DFT results

1. tantalum nickel carbide Ta<sub>3</sub>Ni<sub>2</sub>C<sub>3</sub> (space group I4/mmm): r²SCAN cell volume per atom 11.5 Å3/atom
2. lithium manganese vanadium fluoride LiMnVF<sub>6</sub> (space group P312): GGA-PBE crystal density 3.62 g/cc, decomposition energy (negative if stable) 32 meV per atom, atomisation energy per atom 4.67 eV per atom; vs experimental value: LiMnVF6 (trigonal, LiMnGaF6 type, P321): density = 3.705 g/cm³ (X-ray density)